G0W0 from r2SCAN run on pyrite-type MnSe2 [Pa-3], on the r2SCAN structure finished: calculated electronic band gap = 1.4 eV
HISS run on orthorhombic Ba₂SiO₄, structure from r2SCAN relaxation finished: calculated electronic band gap = 7.2 eV